Calculated properties

1. Pt₆ZrCaB (P4mm, no. 99): PET-OMat-S (machine-learned potential) C11 242.6 GPa, C12 145.4 GPa, C13 145.0 GPa, C33 233.1 GPa, C44 -3.52 GPa
2. SnCaO₂ (R3m, no. 160): MACE-MPA-0 (machine-learned potential) C11 92.54 GPa, C12 81.05 GPa, C13 39.31 GPa, C33 105.7 GPa, C44 39.36 GPa
3. W₂MgCaO₈ (I4̄, no. 82): PET-OMAD-S (machine-learned potential) C11 143.4 GPa, C12 79.20 GPa, C13 57.46 GPa, C33 135.7 GPa, C44 7.09 GPa
4. WAl3N4 (P-6m2): MACE-MPA-0 (machine-learned potential) C11 515.6 GPa, C12 165.6 GPa, C13 84.35 GPa, C33 606.1 GPa, C44 -1241 GPa
5. NiV2 (Fm-3m): SevenNet-0 (machine-learned potential) C11 198.3 GPa, C12 156.7 GPa, C44 -10.83 GPa
6. face-centered cubic Ag: GGA-PBEsol (remark: doubtful) C11 144.3 GPa, Poisson's ratio (Voigt–Reuss–Hill average) 0.366, polycrystalline longitudinal sound velocity 3.935 km s⁻¹; vs measured: C11 124 GPa (single crystal, 300 K), Poisson's ratio 0.367 (isotropic), longitudinal speed of sound 3.65 km/s (isotropic)
7. SnZnO₂ (P4mm, no. 99): PBE+D3(BJ) (remark: doubtful: the cell is unstable against strain in DFT) C11 90.44 GPa, C12 83.82 GPa, C13 9.58 GPa, C33 20.36 GPa, C44 -5.14 GPa
8. OsMgP₂ (R3m, no. 160): SevenNet-l3i5 (machine-learned potential) C11 153.3 GPa, C12 138.3 GPa, C13 66.03 GPa, C33 90.71 GPa, C44 -6.16 GPa
9. Cu₂S (Pn3̄m, no. 224): PET-OMAD-S (machine-learned potential) C11 68.58 GPa, C12 78.18 GPa, C44 -7.67 GPa
10. OsNi2Si (Fm-3m): SevenNet-l3i5 (machine-learned potential) C11 157.8 GPa, C12 259.7 GPa, C44 -111.7 GPa
11. InAl (Pm-3m), on the lattice of InSn: MACE-MPA-0 (machine-learned potential) C11 11.47 GPa, C12 16.36 GPa, C44 -1.64 GPa
12. B₅NP₂As₂ (R3m, no. 160): MACE-MPA-0 (machine-learned potential) C11 207.6 GPa, C12 231.2 GPa, C13 105.9 GPa, C33 370.8 GPa, C44 71.46 GPa
13. AgK₅S₃ (P6̄2m, no. 189): MACE-MPA-0 (machine-learned potential) (remark: doubtful: the cell is unstable against strain in DFT) C11 29.29 GPa, C12 30.47 GPa, C13 2.33 GPa, C33 30.83 GPa, C44 -11.54 GPa
14. NaRbSeO₄ (P3̄m1, no. 164): MACE-MPA-0+D3(BJ) (machine-learned potential) C11 52.10 GPa, C12 24.14 GPa, C13 8.83 GPa, C33 101.3 GPa, C44 -1.86 GPa
15. HfZr2Zn (Fm-3m): PET-OMat-S (machine-learned potential) C11 81.31 GPa, C12 94.29 GPa, C44 65.56 GPa
16. SnZr₂HfO₈ (I4̄, no. 82): MACE-MPA-0+D3(BJ) (machine-learned potential) C11 436.9 GPa, C12 130.5 GPa, C13 94.62 GPa, C33 297.7 GPa, C44 24.22 GPa
17. MoTiNa₂O₆ (R3, no. 146): PET-OMAD-S (machine-learned potential) C11 199.4 GPa, C12 81.23 GPa, C13 55.87 GPa, C33 184.5 GPa, C44 17.74 GPa
18. AlPdAg₂ (F4̄3m, no. 216): PET-MAD-S 1.6 (machine-learned potential) C11 114.6 GPa, C12 114.4 GPa, C44 45.70 GPa
19. Ca₂BVO₆ (R3, no. 146): PET-OMat-S (machine-learned potential) C11 135.2 GPa, C12 99.91 GPa, C13 28.25 GPa, C33 150.0 GPa, C44 -11.15 GPa
20. WCdCu₂O₄ (I4mm, no. 107): SevenNet-0 (machine-learned potential) C11 79.08 GPa, C12 47.68 GPa, C13 16.94 GPa, C33 16.34 GPa, C44 0.94 GPa
21. AlScB₂N₄ (R3m, no. 160): PET-OMAD-S (machine-learned potential) C11 333.9 GPa, C12 159.9 GPa, C13 106.5 GPa, C33 602.3 GPa, C44 -28.42 GPa
22. gamma-Ni: GGA-PBE C11 278.9 GPa, C12 158.7 GPa, C44 132.3 GPa, Poisson's ratio (Voigt–Reuss–Hill average) 0.291, polycrystalline longitudinal sound velocity 6.041 km s⁻¹, transverse sound velocity vt of the polycrystalline aggregate 3.279 km s⁻¹; vs measured: C11 251 GPa (cubic, single crystal, 298 K, adiabatic), C12 153 GPa (fcc, 300 K), C44 123.5 GPa (fcc, single crystal, 300 K, adiabatic), Poisson's ratio 0.3 (annealed), longitudinal speed of sound 6040 m/s (298 K), transverse speed of sound 3 km/s (isotropic)
23. Y2O3 (P-3m1), on the lattice of La2O3: PET-OMat-S+D3(BJ) (machine-learned potential) C11 112.7 GPa, C12 38.02 GPa, C13 27.12 GPa, C33 95.87 GPa, C44 26.72 GPa
24. Mn₂BiSbO₆ (R3, no. 146): MACE-MPA-0 (machine-learned potential) C11 108.8 GPa, C12 135.7 GPa, C13 37.92 GPa, C33 124.1 GPa, C44 19.43 GPa
25. MoNbN₂ (R3̄m, no. 166): PET-MAD-S 1.6 (machine-learned potential) (remark: doubtful: it relaxed to a cell whose proportions differ from the given one's by over 8%) C11 325.9 GPa, C12 232.1 GPa, C13 234.1 GPa, C33 285.3 GPa, C44 149.6 GPa
26. BaSrO2 (R-3m): GGA-PBEsol (remark: doubtful: the cell is unstable against strain in DFT) C11 59.71 GPa, C12 22.93 GPa, C13 26.71 GPa, C33 149.7 GPa, C44 -56.00 GPa
27. Sn3Sb4 (P63/m): LDA C11 19.63 GPa, C12 21.46 GPa, C13 15.28 GPa, C33 30.73 GPa, C44 1.07 GPa
28. D022 Al₃Ta: EAM (force field) C11 115.9 GPa, C12 156.6 GPa, C13 92.44 GPa, C33 110.4 GPa, C44 33.23 GPa
29. Ni₂CoFe (Fm3̄m, no. 225): MACE-MPA-0 (machine-learned potential) C11 149.3 GPa, C12 200.6 GPa, C44 141.7 GPa
30. AgKO (F4̄3m, no. 216): GGA-PBE (remark: doubtful: the cell is unstable against strain in DFT) C11 92.10 GPa, C12 16.65 GPa, C44 -149.4 GPa
31. SnAuCu₂ (Fm3̄m, no. 225): SevenNet-l3i5 (machine-learned potential) C11 92.79 GPa, C12 110.6 GPa, C44 17.03 GPa
32. Ni₃CoFe₄ (P4mm, no. 99): PET-OMat-S (machine-learned potential) C11 308.0 GPa, C12 55.23 GPa, C13 129.7 GPa, C33 251.7 GPa, C44 76.25 GPa